When ordered Ga0.4Al0.6P0.8As0.2 (#44) (ε_biax = -1.2% in the (010) plane) is calculated with HSE06, the calculated smallest direct gap is 2.131 eV. When ordered In0.8Al0.2Sb (#119) is calculated with r2SCAN, the calculated smallest direct gap is 0.373 eV.